First-principles data

B3LYP-D4/C-PCM with no outer waters predicts that the aqueous [BaCl(H₂O)₇]⁺ ion (distorted dodecahedral, singlet) has an internuclear distance of the Ba–Cl bond of 3.490 Å, a minimum Ba–O(H2O) bond distance of 2.782 Å and a max. barium–water bond length r(Ba–Ow) of 2.840 Å.